Within LAK, the point defect Ga_{Al} in B2 IrAl (Pm-3m) (1 in 16) (remark: doubtful) is found to have a density of states within about 0.4 eV of the Fermi level of 0.223 states/eV per atom.
Within DFT (r2SCAN), Li substituting for Na in Na2MoO4 (I41/amd) (1 in 8) is found to have a lattice constant a of 6.354 Å, a lattice constant c of 8.968 Å, a mean distance from the doped site to its 6 nearest neighbours of 2.265 Å and a change in volume per atom of -2.418 %.
Within DFT (LDA), the point defect B_{C} in rhombohedral graphite (C) (R-3m) (1 in 32) (remark: doubtful: it includes the strain energy of another functional's geometry) is found to have a substitution energy of 1.21 eV.
Within DFT (PBEsol), the orthorhombic PdSi (100) surface (16.6 Å film) is found to have a work function of 4.98 eV.